Q: What does r²SCAN give for CoRhZnSn in F-43m?
A: The L* value is 78, the a* value is -1, the yellowness (b*) is 9 and the C* (CIELAB color) is 9.